Task: estimate the isotropic Eliashberg theory in r2SCAN result for ScPt₂Si [Cmcm, orthorhombic].
Answer: Tc obtained from the isotropic Eliashberg equations with the r²SCAN functional 0.0 K

Task: estimate the isotropic Eliashberg theory in r2SCAN result for Sc₃Ti₅C₈ [R-3m, rhombohedral].
Answer: Tc obtained from the isotropic Eliashberg equations with the r²SCAN functional 0.4 K

Q: What does isotropic Eliashberg theory in r2SCAN give for HfNb11In2Sb2 [Fmm2]?
A: The Tc obtained from the isotropic Eliashberg equations with the r²SCAN functional is 20.9 K.

Q: What does isotropic Eliashberg theory in r2SCAN give for Cu₂Te₂Se [P-1, triclinic]?
A: The Tc obtained from the isotropic Eliashberg equations with the r²SCAN functional is 0.1 K.

Task: estimate the isotropic Eliashberg theory in r2SCAN result for Tm₂ReAl₃ [P6₃/mmc, hexagonal].
Answer: Tc obtained from the isotropic Eliashberg equations with the r²SCAN functional 0.0 K

Task: estimate the isotropic Eliashberg theory in r2SCAN result for C15 LaMg₂ [Fd-3m, cubic].
Answer: Tc obtained from the isotropic Eliashberg equations with the r²SCAN functional 1.0 K
In the lab, it shows a superconducting temperature of 1.05 K (C15).